Simulation summary

gas-phase reaction WO2F → WOF + O by rev-vdW-DF2//PBE0-D3(BJ) (remark: not checked against measurements) => enthalpy change for the reaction at 298 K 746.5 kJ mol⁻¹
gas-phase reaction BH2Br → BBr + H2 by PBE0-D3(BJ) (remark: not checked against measurements) => enthalpy change for the reaction at 298 K 293.7 kJ mol⁻¹, ΔS_rxn (298 K, 1 bar) 110 J/(mol K)
the gas-phase insertion NbF5 + SiH2 → Nb(SiH2F)F4 by r2SCAN-D4//ωB97X-D3(BJ) (remark: the same calculation in ωB97M-V missed its lab check on transition metals' reaction enthalpies) => molar reaction enthalpy Δ_rH at T = 298 K -201.5 kJ mol⁻¹
gas-phase reaction Zr(N(CH3)2)4 → Zr(CH3NCH2)(N(CH3)2)2 + HN(CH3)2 by rev-vdW-DF2//PBE0-D3(BJ) (remark: not checked against measurements) => enthalpy change for the reaction at 298 K 224.0 kJ mol⁻¹
gas-phase reaction TaMe5 + NH3 → TaMe4(NH2) + CH4 by CCSD(T)//PBE0-D3(BJ) (remark: not checked against measurements) => ΔH(298 K) of reaction -114.7 kJ mol⁻¹
gas-phase reaction Al(N(CH3)2)2(EtCp) → Al(cyclo[C(CH2)CHCHCHCH])(N(CH3)2)2 + CH3 by PBE0-D3(BJ) (remark: not checked against measurements) => enthalpy change for the reaction at 298 K 311.2 kJ mol⁻¹, ΔS_rxn (298 K, 1 bar) 183 J/(mol K)
the gas-phase ligand exchange MoO2Cl2 + Zn(C2H5)2 → MoO2(C2H5)Cl + Zn(C2H5)Cl by ωB97M-V//ωB97X-D3(BJ) (remark: not checked against measurements) => molar reaction enthalpy Δ_rH at T = 298 K -57.4 kJ mol⁻¹, ΔG_rxn (100 °C, 1 bar) -59.6 kJ mol⁻¹, ΔG_rxn (200 °C, 1 bar) -60.2 kJ mol⁻¹, ΔG_rxn (300 °C, 1 bar) -60.9 kJ mol⁻¹, ΔG_rxn (400 °C, 1 bar) -61.5 kJ mol⁻¹
the gas-phase reaction Hf(iPr)(NMe2)3 → HfH(NMe2)3 + propene by ωB97M(2)//PBE0-D3(BJ) (remark: not checked against measurements) => ΔH(298 K) of reaction 100.0 kJ mol⁻¹
the gas-phase reaction SiBr2I2 → SiBr2I + I by ωB97M-V//PBE0-D3(BJ) in PySCF => enthalpy change for the reaction at 298 K 274.1 kJ mol⁻¹
the gas-phase reaction Rh(MeCp)(chd) → Rh(cyclo[CH2CHCHCHCHCH]) + cyclo[C(CH3)CHCH2CHCH], chd: 1,3-cyclohexadiene by ωB97M(2)//PBE0-D3(BJ) (remark: not checked against measurements; a ground state's spin is unsure) => enthalpy change for the reaction at 298 K 387.7 kJ mol⁻¹
gas-phase reaction Cu(OiPr) → CuH + Me2CO by ωB97M(2)//PBE0-D3(BJ) (remark: not checked against measurements) => ΔH(298 K) of reaction 47.2 kJ mol⁻¹
gas-phase reaction Zn(C2H5)(hfac) → ZnH(hfac) + C2H4, hfac: hexafluoroacetylacetonate by CCSD(T)//PBE0-D3(BJ) (remark: the same calculation in ωB97M-V missed its lab check) => enthalpy change for the reaction at 298 K 102.9 kJ mol⁻¹